crystal, space group, system, method, result
YNi₂, "Fd3̄m, cubic", -, AM05+SOC, density of states within about 0.2 eV of the Fermi level 0.519 states/eV per atom
MgCuZn2, P63/mmc, -, DFT-LDA, density of states within about 0.2 eV of the Fermi level 0.232 states/eV per atom
Mg₂YAs₂, "P3̄m1, trigonal", -, WC, density of states within about 0.2 eV of the Fermi level 0.337 states/eV per atom
delafossite PdCoO₂, -, "biaxial ε_∥ = +2.4%, (0001) plane", vdW-DF2, "density of states within about 0.2 eV of the Fermi level 0.260 states/eV per atom; mean Fermi velocity 3.527 10⁵ m/s; energy relative to the unstrained cell 12.18 meV/atom; mean in-plane stress, positive in tension 6.881 GPa"
BaCuAs₂, "Cmcm, orthorhombic", -, HSE06 hybrid DFT, density of states within about 0.2 eV of the Fermi level 0.203 states/eV per atom
In₄N₃Sb, "P3m1, trigonal", -, HSEsol+SOC, density of states within about 0.2 eV of the Fermi level 0.163 states/eV per atom
MoCu₂, "R3̄m, rhombohedral", -, HSE06 hybrid DFT, density of states within about 0.2 eV of the Fermi level 0.487 states/eV per atom; mean Fermi velocity 7.686 10⁵ m/s
La₂GaAl₂Ge, "P6̄m2, hexagonal", "biaxial ε_∥ = +0.5%, (0001) plane", WC, "density of states within about 0.2 eV of the Fermi level 0.446 states/eV per atom; energy relative to the unstrained cell 0.608 meV/atom; mean in-plane stress, positive in tension 0.851 GPa"
SrCaAg2, Fm-3m, -, DFT (PBEsol), density of states within about 0.2 eV of the Fermi level 0.762 states/eV per atom; mean Fermi velocity 5.846 10⁵ m/s; shear modulus (Hill average) 16.24 GPa; Young's modulus (Hill average) 42.50 GPa; elastic constant C11 55.31 GPa; elastic constant C12 27.76 GPa
ordered YZnAl₂Si₀.₅Ge₀.₅, "Amm2, orthorhombic", -, DFT (PBEsol), density of states within about 0.2 eV of the Fermi level 0.481 states/eV per atom
TaNb3Se2, P4mm, -, r2SCAN+D3(BJ), density of states within about 0.2 eV of the Fermi level 0.569 states/eV per atom
SrInN, "P4/nmm, tetragonal", -, optB86b-vdW, density of states within about 0.2 eV of the Fermi level 0.175 states/eV per atom